bare W(110) as against amorphous SiO2 with 4.1 × 10¹⁴ OH/cm², initial uptake of methoxo(methyl)bis(methylcyclopentadienyl)hafnium after the inhibitor 3-hexyne (100 Pa; a layer with a one-molecule gap in each cell wherever it stays), precursor partial pressure 10 Pa by transition-state theory on rev-vdW-DF2//r²SCAN+rVV10 (no better than guessing on published processes) (remark: this method missed its lab check on sticking probabilities; first steps on ideal surfaces, not a film's selectivity; one patch of a glass that a learned potential made; the reference surface relaxed to a lower form; the slab has a lower form; this approach missed its lab check on selectivity; uptake on W(110) is rough) -> log10 of the uptake rate ratio of W(110) to SiO2 at 150 °C -10.0, log10 of the uptake rate ratio of W(110) to SiO2 at 250 °C -8.8, log10 of the uptake rate ratio of W(110) to SiO2 at 350 °C -7.5